r2SCAN+rVV10 gives rhombohedral FeH6O6P3 in R-3 an electrons per atom (filled shells, O 2p) of 5.1 and a band centre from the valence band top (filled shells, O 2p) of -2.90 eV.
r2SCAN+rVV10 gives cubic BiIrY in F-43m a states at Fermi level with spin-orbit coupling of 0.90 per eV per atom.